[SCAN] TlSe-type InGaSe2 (I4/mcm), started as I4cm: density of states within about 0.4 eV of the Fermi energy = 0.138 states/eV per atom
[r2SCAN] hexagonal Zr3PtNiAgAl3 (P-62c, hexagonal): density of states within about 0.4 eV of the Fermi energy = 0.521 states/eV per atom, energy relative to the P-6 ordering = 7.491 meV per atom
[r2SCAN] tetragonal URh2Si2 (I4/mmm, tetragonal): density of states within about 0.4 eV of the Fermi energy = 0.510 states/eV per atom, largest atomic spin magnetic moment = 2.252 μ_B; vs experimental value: ordered moment = 1.95 μB (ThCr2Si2 type, for U)
[r2SCAN] Ge4Si5C3 (P3m1), +0.8% biaxial strain in the (0001) plane: density of states within about 0.4 eV of the Fermi energy = 0.093 states/eV per atom, elastic strain energy = 1.387 meV per atom, average in-plane stress (σ_xx + σ_yy)/2 (tensile > 0) = 1.790 GPa
[MS-B86bl] Ag2CuAu9 (C2/m) (remark: doubtful): density of states within about 0.4 eV of the Fermi energy = 0.276 states/eV per atom
[GAM] rhombohedral Sn3Si3C8 (R3m, rhombohedral): density of states within about 0.4 eV of the Fermi energy = 0.034 states/eV per atom
[PBEsol+SOC] cubic La3CdO4 (Pm-3m, cubic): density of states within about 0.4 eV of the Fermi energy = 0.362 states/eV per atom
[HSE06] orthorhombic In7Pb5 (Pmm2, orthorhombic): density of states within about 0.4 eV of the Fermi energy = 0.414 states/eV per atom
[HSE06] trigonal NiPb4 (P3121, trigonal), same cell size and shape as NiSn4: density of states within about 0.4 eV of the Fermi energy = 0.369 states/eV per atom
[BEEF-vdW] tetragonal Fe4Ge (I4/m, tetragonal), uud state: density of states within about 0.4 eV of the Fermi energy = 1.297 states/eV per atom, spin polarization near the Fermi level = -5.25 %, largest atomic spin magnetic moment = 1.915 μ_B, ΔE vs. the FM-start solution = 241.1 meV per Fe atom
[r2SCAN] Ag4Al3GaTe8 (Cm), -3% uniaxial strain along [001]: density of states within about 0.4 eV of the Fermi energy = 0.070 states/eV per atom, elastic strain energy = 4.139 meV per atom, tension-positive uniaxial stress = -1.411 GPa
[HSE06] Y6NbSe12 (R-3): density of states within about 0.4 eV of the Fermi energy = 0.416 states/eV per atom
[TM] monoclinic Fe2Ir3 (C2/m, monoclinic), moments aligned in the same direction: density of states within about 0.4 eV of the Fermi energy = 1.022 states/eV per atom, spin polarization near the Fermi level = -2.33 %, largest atomic spin magnetic moment = 2.530 μ_B
[LDA] CuPdAu7 (P-31c): density of states within about 0.4 eV of the Fermi energy = 0.330 states/eV per atom
[LDA] trigonal HfZr4Se5Te5 (P3m1, trigonal), +3% strain applied along the [1-100] axis: density of states within about 0.4 eV of the Fermi energy = 0.274 states/eV per atom
[HSE06] monoclinic Y6O3N2 (C2/m, monoclinic): density of states within about 0.4 eV of the Fermi energy = 0.289 states/eV per atom
[PBEsol] hexagonal V2Mn3Au (P63/mmc, hexagonal): density of states within about 0.4 eV of the Fermi energy = 1.132 states/eV per atom, Hill shear modulus = 94.47 GPa, Young's modulus E in the Hill approximation = 251.3 GPa, elastic tensor component C11 = 392.3 GPa, elastic tensor component C12 = 182.0 GPa, elastic tensor component C13 = 169.9 GPa
[PBEsol] tetragonal Fe6Cu3PdNi2 (P4/mmm, tetragonal), (001) in-plane biaxial strain of -0.75%: density of states within about 0.4 eV of the Fermi energy = 0.820 states/eV per atom, spin polarization near the Fermi level = -46.65 %, largest atomic spin magnetic moment = 2.699 μ_B, elastic strain energy = 1.126 meV per atom, average in-plane stress (σ_xx + σ_yy)/2 (tensile > 0) = -1.908 GPa
[rev-vdW-DF2] monoclinic vanadium oxydichloride (C2/m, monoclinic) (remark: doubtful: it relaxed to a cell whose proportions differ from the given one's by over 8%): density of states within about 0.4 eV of the Fermi energy = 0.376 states/eV per atom, spin polarization near the Fermi level = 96.56 %, largest atomic spin magnetic moment = 1.038 μ_B
[rev-vdW-DF2] trigonal VMo2TaSe8 (P3m1, trigonal): density of states within about 0.4 eV of the Fermi energy = 0.327 states/eV per atom, spin polarization near the Fermi level = -9.52 %, largest atomic spin magnetic moment = 0.858 μ_B
[r2SCAN] monoclinic Ba4Au2O (P21/m, monoclinic): density of states within about 0.4 eV of the Fermi energy = 0.663 states/eV per atom
[vdW-DF2] tetragonal Sc4In2BN7 (I4mm, tetragonal): density of states within about 0.4 eV of the Fermi energy = 0.233 states/eV per atom
[rev-vdW-DF2] trigonal GeGa4STe6 (P-3m1, trigonal), same cell size and shape as GeIn4STe6: density of states within about 0.4 eV of the Fermi energy = 0.495 states/eV per atom
[PBEsol] rhombohedral Hg5Zn2Te7 (R-3m, rhombohedral) (remark: doubtful): density of states within about 0.4 eV of the Fermi energy = 0.479 states/eV per atom
[r2SCAN] orthorhombic SrPdFeAs2 (F222, orthorhombic), +1.6% strain applied along the [001] axis: density of states within about 0.4 eV of the Fermi energy = 0.511 states/eV per atom, largest atomic spin magnetic moment = 2.913 μ_B, elastic strain energy = 0.451 meV per atom, tension-positive uniaxial stress = 0.519 GPa
[LDA] cubic Fe11Si5 (Pm-3m, cubic): density of states within about 0.4 eV of the Fermi energy = 0.881 states/eV per atom, spin polarization near the Fermi level = 27.09 %, largest atomic spin magnetic moment = 2.446 μ_B
[SOGGA] orthorhombic Mn3PtPdNi7 (Pmmm, orthorhombic): density of states within about 0.4 eV of the Fermi energy = 1.105 states/eV per atom, spin polarization near the Fermi level = 10.84 %, largest atomic spin magnetic moment = 3.266 μ_B
[r2SCAN] Cu6ZnO8 (Fm-3m), -0.5% uniaxial strain along [111]: density of states within about 0.4 eV of the Fermi energy = 0.457 states/eV per atom, elastic strain energy = 0.235 meV per atom, tension-positive uniaxial stress = -0.423 GPa
[rVV10] trigonal Bi4SeS (P-3m1, trigonal): density of states within about 0.4 eV of the Fermi energy = 0.526 states/eV per atom
[TM] monoclinic AgSn2InTe4 (P2/m, monoclinic): density of states within about 0.4 eV of the Fermi energy = 0.371 states/eV per atom
[r²SCAN+rVV10] trigonal Zr4S6SeTe (P3m1, trigonal), same cell size and shape as Pt4S6SeTe: density of states within about 0.4 eV of the Fermi energy = 0.210 states/eV per atom
[TM] Hf10PdPt (C2/m): density of states within about 0.4 eV of the Fermi energy = 1.124 states/eV per atom